DFT-PBE run on B1 Ba1 Mn1 Pd3 (Pnma) finished: largest local spin magnetic moment μ_spin = 3.820 Bohr magnetons
PBE+D3(BJ) run on Mo1 S2 Se2 W1 (P3m1), +1% (0001) biaxial strain finished: volume per atom = 18.9 Å³ per atom
DFT-HSE06 run on Ga1 N3 Sc2 (P-3m1) finished: theoretical E_gap = 1.89 eV
SCAN run on Ir1 Nb1 O8 Ru2 (Imm2), under an applied pressure of 10 GPa finished: theoretical E_gap = 0.00 eV
DFT-r2SCAN run on hexagonal Co2Ge, under an applied pressure of 5 GPa finished: near-Fermi-level density of states (DOS, window half-width ≈ 0.2 eV) = 0.871 states/eV per atom
DFT-r2SCAN run on Au1 In1 Pd1 (F-43m) finished: near-Fermi-level density of states (DOS, window half-width ≈ 0.2 eV) = 0.412 states/eV per atom, mean Fermi velocity ⟨v_F⟩ = 10.14 10⁵ m/s
DFT-PBE run on Al2TaNbO8 (Cm), +2.4% biaxial strain in the (010) plane, other dimensions held finished: total energy per atom referenced to zero strain = 16.52 meV per atom, average in-plane stress (σ_xx + σ_yy)/2 (tensile > 0) = 8.824 GPa
DFT-PBEsol run on Ge2 Se3 Sn1 (Cm), under +3% shear between [001] and [010] finished: total energy per atom referenced to zero strain = 0.458 meV per atom, shearing stress = 0.246 GPa
DFT (LDA) run on Ge1 Pb4 Sn3 (P2), uniaxially strained by -2% along [001] finished: volume per atom = 33.3 Å³ per atom
DFT-PBEsol run on xenotime-type ScPO4, +0.5% (001) biaxial strain finished: directionally averaged hole effective mass (harmonic mean) = 2.419 m₀, total energy per atom referenced to zero strain = 0.272 meV per atom, average in-plane stress (σ_xx + σ_yy)/2 (tensile > 0) = 1.270 GPa
DFT-PBE run on C2 Mo1 Si1 (P6_3mc) finished: volume per atom = 11.7 Å³ per atom
PET-OMAD-S (machine-learned potential) run on Al3 Ga1 P4 (P-43m) finished: volume per atom = 20.4 Å³ per atom
DFT-PBE run on S5 Ta1 V1 (Pm) finished: formation energy = -0.52 eV/atom
DFT-r2SCAN run on Co1 Pd2 Ru1 Si8 (P2/m) finished: near-Fermi-level density of states (DOS, window half-width ≈ 0.4 eV) = 0.248 states/eV per atom
MACE-MPA-0 (machine-learned potential) run on Ca1 Co1 O3 (Pm-3m), under an applied pressure of 4 GPa finished: volume per atom = 10.6 Å³ per atom
rev-vdW-DF2 run on Se1 Te1 W1 (R3m) finished: volume per atom = 23.6 Å³ per atom
DFT-PBE run on cubic perovskite PbZrO3, optimization started from an orthorhombic Pmmm cell finished: density = 7.843 g/cc, average nearest-neighbor distance = 2.266 Å, unit-cell parameter a = 4.186 Å, shortest distance between lead and a neighbouring atom = 2.960 Å [experiment: density = 7.9826 g/cm³ (cubic perovskite, 520 K, X-ray density from lattice constant), a = 4.15 Å (cubic, 573 K)]
RPBE run on Cu5 S2 Se2 Te1 (R3m) finished: volume per atom = 21.9 Å³ per atom
DFT-PBEsol run on TiCoNiSi6 (P3m1), +1% uniaxial strain along [1-100] finished: mean strain normal to the load axis = -0.340 %
vdW-DF-C09 run on yavapaiite-type BaSnP2O8, -4.5% [010] uniaxial strain, lateral dimensions fixed finished: total energy per atom referenced to zero strain = 19.87 meV per atom, stress along the uniaxial loading direction (positive for tension) = -10.81 GPa
GFN1-xTB (tight binding) run on ZrTiSe4 (I-4m2), -1.5% uniaxial strain along [100] finished: near-Fermi-level density of states (DOS, window half-width ≈ 0.2 eV) = 0.535 states/eV per atom, total energy per atom referenced to zero strain = 2.727 meV per atom, stress along the uniaxial loading direction (positive for tension) = -2.495 GPa
PET-MAD-S 1.6 (machine-learned potential) run on Ir1 Sb1 Sc1 (P-62m) finished: volume per atom = 19.0 Å³ per atom
GFN1-xTB (tight binding) run on NbPtSe4 (P2/m) (remark: without LO-TO splitting) finished: maximum zone-center phonon frequency (no LO-TO splitting) = 208 cm⁻¹
PET-MAD-S 1.6 (machine-learned potential) run on K5 Na1 Se3 (P-62m), under an applied pressure of 6 GPa finished: volume per atom = 27.3 Å³ per atom